compound, space group, case, method, calculated Eg [eV]
IrCoV2Si2, P-4m2, -, B1WC, 1.12
HgCdS2, R3m, -0.75% biaxial strain in the (10-10) plane, ωB97X, 5.44
Ti6TeS, Pm, -, MS1, 0.00
Ag3AuSb4Te4, P-1, P-1 order with 33% unlike pairs, HSE06, 0.00